Crystal, System, Method, Closest O-Ti separation at the solute atom [Å], Closest O-N separation at the solute atom [Å], QTAIM charge of the O solute [e], Atomic volume of the O solute (Voronoi) [Å^3]
O substituting for N at the Σ5 (310)[001] symmetric tilt grain boundary in rock-salt TiN, "preferred segregation site, areal solute density 1/0.57 nm⁻²", r2SCAN meta-GGA, 2.05, 2.82, -1.40, 11.7